Simulation summary

We ran rev-vdW-DF2 on I loss from SiI₂* to give SiI* and I* on the Si-terminated (111) facet of C54-type TiSi₂ already carrying 17.6 Si adatoms per nm² (simulation cell of 1.36 nm² in the surface plane) (remark: the layer has a lower arrangement that the search missed; the surface itself rearranges; the layer rearranges into a lower form than its reference; the search may have missed a lower arrangement of the layer) and found that its Si-I distance in the transition state (breaking bond) is 3.25 Å, its magnitude of the transition state's imaginary frequency (rigid slab) is 114 cm-1, its net Bader charge on the adsorbate in the transition state is -0.42 e and its zero-point correction to the forward barrier is -0.02 eV.

We ran ωB97M-V//ωB97X-D3(BJ) on gaseous Rh(SiH3)(CO)2 (name: dicarbonyl(silyl)rhodium) and found that its share of the extra electron's orbital in the relaxed anion that lies outside the free atoms' occupied shells is 6 % and its root-mean-square radius of the extra electron's orbital in the relaxed anion is 2.3 Å.